Within HSE06 hybrid DFT, monoclinic ordered Ga0.75Al0.25P (Pm, no. 6) is found to have a cell length a of 6.348 Å, a lattice constant b of 3.858 Å, a c-axis lattice parameter of 6.678 Å, a mass density of 3.656 g/cm3, an average distance from each atom to its closest neighbor of 2.365 Å and a β (conventional cell) of 90.02 °. trigonal ordered ZnS0.8Te0.2 (P3m1, no. 156) (-3% uniaxial strain along [1-100]) was studied in HSE06 hybrid DFT, where its cell length a equals 3.860 Å, its c-axis lattice parameter equals 32.44 Å, its mass density equals 4.528 g/cm3, its average distance from each atom to its closest neighbor equals 2.369 Å, its minimum first-shell distance around Te equals 2.544 Å and its longest Te–neighbour distance in the first coordination sphere equals 2.649 Å. Within DFT (PBEsol), CaScZn4 (Pmmm) is found to have a cell length a of 3.273 Å, a lattice constant b of 4.378 Å, a c-axis lattice parameter of 7.645 Å, a mass density of 5.253 g/cm3 and an average distance from each atom to its closest neighbor of 2.654 Å. Within HSE06 hybrid DFT, TeO2 (Fdd2) (+1% uniaxial strain along [010]) is found to have a cell length a of 8.167 Å, a lattice constant b of 10.44 Å, a c-axis lattice parameter of 4.569 Å, a mass density of 5.442 g/cm3, an average distance from each atom to its closest neighbor of 1.871 Å and a minimum first-shell distance around O of 1.871 Å. Experiment gives unstrained TeO2 (P41212) a density of 5.9 g/cm³. Within HSE06 hybrid DFT, Sc3In2Al2N7 (R-3m) is found to have a cell length a of 3.119 Å, a c-axis lattice parameter of 53.59 Å, a mass density of 5.698 g/cm3, an average distance from each atom to its closest neighbor of 2.186 Å, a minimum first-shell distance around In of 2.266 Å and a longest In–neighbour distance in the first coordination sphere of 2.292 Å. D022 TaNi3 (I4/mmm, no. 139) was studied in r2SCAN meta-GGA, where its cell length a equals 3.599 Å, its c-axis lattice parameter equals 7.414 Å, its mass density equals 12.35 g/cm3 and its average distance from each atom to its closest neighbor equals 2.545 Å. As measured, it has a = 3.627, c = 7.455 Å (D022). orthorhombic ordered Mg0.5Hg0.5Te (Pmn21, no. 31) (at 4 GPa) was studied in HSE06 hybrid DFT (remark: doubtful: two programs disagree under PBEsol), where its cell length a equals 4.501 Å, its lattice constant b equals 8.914 Å, its c-axis lattice parameter equals 6.320 Å, its mass density equals 6.289 g/cm3, its minimum first-shell distance around Hg equals 2.766 Å and its longest Hg–neighbour distance in the first coordination sphere equals 2.774 Å. Within r2SCAN meta-GGA, V2CuS4 (Imm2) (at 5 GPa) is found to have a cell length a of 3.131 Å, a lattice constant b of 14.04 Å, a c-axis lattice parameter of 5.433 Å, a mass density of 4.084 g/cm3, an average distance from each atom to its closest neighbor of 2.217 Å and a minimum first-shell distance around S of 2.089 Å. In the lab, V2CuS4 (spinel, Fd-3m) at ambient pressure shows a density of 4.12 g/cm³ (X-ray density). ZnCdGeSe4 (I-4) was studied in r2SCAN meta-GGA, where its cell length a equals 5.958 Å, its c-axis lattice parameter equals 10.48 Å, its mass density equals 5.056 g/cm3 and its average distance from each atom to its closest neighbor equals 2.424 Å. orthorhombic Sr4NiPtCu2P4 (Imm2, no. 44) was studied in r2SCAN meta-GGA, where its cell length a equals 4.034 Å, its lattice constant b equals 17.68 Å, its c-axis lattice parameter equals 6.990 Å, its mass density equals 5.695 g/cm3, its average distance from each atom to its closest neighbor equals 2.585 Å and its minimum first-shell distance around P equals 2.212 Å. tetragonal MgLa2SiO6 (I4/m, no. 87) (+1.2% biaxial strain in the (001) plane) was studied in r2SCAN meta-GGA, where its cell length a equals 5.439 Å, its c-axis lattice parameter equals 7.587 Å, its mass density equals 6.306 g/cm3, its average distance from each atom to its closest neighbor equals 1.969 Å, its minimum first-shell distance around Si equals 1.778 Å and its longest Si–neighbour distance in the first coordination sphere equals 1.813 Å. SrFeCoSi2 (I-4m2) (+1.5% biaxial strain in the (001) plane) was studied in r2SCAN meta-GGA, where its cell length a equals 4.035 Å, its c-axis lattice parameter equals 10.44 Å, its mass density equals 5.053 g/cm3, its average distance from each atom to its closest neighbor equals 2.458 Å, its minimum first-shell distance around Co equals 2.255 Å and its longest Co–neighbour distance in the first coordination sphere equals 2.255 Å. rhombohedral Pb3SnSe3Te (R3m, no. 160) was studied in r2SCAN meta-GGA, where its cell length a equals 4.401 Å, its c-axis lattice parameter equals 43.29 Å, its mass density equals 7.578 g/cm3, its average distance from each atom to its closest neighbor equals 3.055 Å, its minimum first-shell distance around Pb equals 3.035 Å and its longest Pb–neighbour distance in the first coordination sphere equals 3.291 Å. rhombohedral boron nitride (at 1.5 GPa) was studied in r2SCAN+rVV10, where its cell length a equals 2.499 Å, its c-axis lattice parameter equals 9.387 Å, its mass density equals 2.435 g/cm3, its average distance from each atom to its closest neighbor equals 1.443 Å, its minimum first-shell distance around N equals 1.443 Å and its longest N–neighbour distance in the first coordination sphere equals 1.443 Å. In the lab, BN (r-BN, R3m) at ambient pressure shows a = 2.504, c = 10.01 Å. In the lab, BN (rhombohedral, R3m) at ambient pressure shows a density of 2.25 g/cm³. VSeBr (P21/m) was studied in HSE06+D3, where its cell length a equals 6.329 Å, its lattice constant b equals 3.638 Å, its c-axis lattice parameter equals 6.134 Å, its mass density equals 4.934 g/cm3, its average distance from each atom to its closest neighbor equals 2.480 Å and its β (conventional cell) equals 89.93 °. magnesite (MgCO3) (R-3c) (at 10 GPa) was studied in r2SCAN meta-GGA, where its cell length a equals 4.557 Å, its c-axis lattice parameter equals 14.33 Å, its mass density equals 3.261 g/cm3, its average distance from each atom to its closest neighbor equals 1.433 Å, its minimum first-shell distance around C equals 1.282 Å and its longest C–neighbour distance in the first coordination sphere equals 1.282 Å. In the lab, MgCO3 (magnesite, R-3c) at ambient pressure shows a = 4.633, c = 15.016 Å and a density of 3.04 g/cm³ (synthetic).